First-principles data

Task: estimate the GLLB-SC result for MgCdZn4S4Se2 (space group C222).
Answer: mean electron effective mass 0.19 m_e

Q: What does PBEsol give for Na2LiSb (space group P6_3mc, hexagonal)?
A: The hole mass (harmonic mean over directions) is 0.260 m_e, the shear modulus (Hill average) is 6.54 GPa, the Young's modulus (Hill average) is 17.71 GPa, the highest zone-centre vibration of the computed cell is 327.4 cm⁻¹, the energy of mixing from Na3Sb and Li3Sb in the P63/mmc structure is 52.98 meV/atom and the Poisson's ratio (Hill average) is 0.354.

Task: estimate the PBEsol result for the (100) Ga2AlP3 surface (space group Imm2, orthorhombic) (7.7 Å film).
Answer: electron affinity 4.32 eV

Q: What does LDA give for Cr2Cl3Br3 (space group R3, rhombohedral)?
A: The net magnetic moment is 0.75 μB/atom.

Task: estimate the r2SCAN result for a 2D sheet of Bi2Te2S (space group R3m, rhombohedral) (1 layer) (remark: doubtful).
Answer: electron affinity 3.98 eV

Q: What does PBE give for K6BiSbS8 (space group Cm, monoclinic)?
A: The mean distance from Sb to its 4 nearest neighbours is 2.370 Å and the mean distance from Bi to its 4 nearest neighbours is 2.476 Å.

Q: What does PBEsol give for the (001) PtPdTe4 surface (space group P2_1/c, monoclinic) (6.6 Å film)?
A: The theoretical smallest direct gap is 0.384 eV.

Task: estimate the PBEsol result for ZnCdSe2 (space group R3m, rhombohedral).
Answer: formation energy -0.59 eV/atom

Q: What does PBEsol give for Li6Ta2NbO6 (space group P-31m, trigonal) (remark: doubtful: the cell and its end members may not have kept one structure)?
A: The energy of mixing from Li2TaO2 and Li2NbO2 in the P-3m1 structure is -1.135 meV/atom.

Task: estimate the r2SCAN result for a neutral gold vacancy defect in cubic Laves phase Au2Bi (24-atom cell).
Answer: mean outward shift of the defect site's first shell of neighbours -0.081 Å and largest shift of a host atom 0.237 Å

Q: What does PBE give for Sc3AlIn2N6 (space group Cm, monoclinic) (remark: doubtful: it includes the strain energy of another functional's geometry)?
A: The energy of mixing from ScInN2 and ScAlN2 in the Cm structure is 33.09 meV/atom.

Task: estimate the PBE result for a neutral antimony vacancy defect (3-fold site) in a sheet of Sb2STe2 (35-atom cell) (remark: doubtful).
Answer: net spin moment of the cell 0.000 μB and largest spin moment on one atom 0.000 μB

Q: What does PBEsol give for Zn2SnSiO6 (space group R-3)?
A: The volume is 10.3 Å³/atom.

Task: estimate the PBE result for a neutral lead interstitial in PbSiC2 (space group P-4m2, tetragonal) (32-atom cell).
Answer: largest shift of a host atom 2.368 Å

Q: What does PET-OMat-S (machine-learned potential) give for Cu3VSeS3 (space group R3m, rhombohedral)?
A: The bulk modulus is 42 GPa.

Q: What does revPBE+D3(BJ) give for In3Ga3Se4Te2 (space group Cm, monoclinic) (remark: doubtful: it includes the strain energy of another functional's geometry)?
A: The formation energy is -0.42 eV/atom.

Q: What does RPBE give for the (0001) epsilon-In2S3 surface (8.8 Å film)?
A: The ionization energy is 6.78 eV.

Q: What does SevenNet-l3i5 (machine-learned potential) give for a neutral nitrogen vacancy defect (next to 2 Hf and 4 Zr) in HfZrN2 (space group P-1, triclinic) (32-atom cell, from the pure elements)?
A: The formation energy is 3.11 eV.

Q: What does r2SCAN give for the (001) C54 TiSi2 surface (12.7 Å film) (remark: doubtful: it includes the strain energy of another functional's geometry)?
A: The surface energy is 2.00 J/m2.

Q: What does r2SCAN give for La2B3C (space group Amm2, orthorhombic)?
A: The density of states within about 0.4 eV of the Fermi level is 0.426 states/eV per atom.

Task: estimate the LDA result for Ca2TiGeN4 (space group I-4, tetragonal).
Answer: formation energy -1.29 eV/atom

Q: What does PBE+D3(BJ) give for Bi3SbTe6 (space group Pm)?
A: The volume is 33.3 Å³/atom.

Task: estimate the LDA result for a (110) thin film of KNaH2 (about 10 Å thick ({100} on the underlying cubic axes), with Rb for the outermost K).
Answer: height between the outermost atoms 8.680 Å and distance from a replaced site to the nearest atom of the rest of the film 2.605 Å

Task: estimate the PET-OMat-S (machine-learned potential) result for CdPb2Cl6 (space group P-31m, trigonal).
Answer: bulk modulus 32 GPa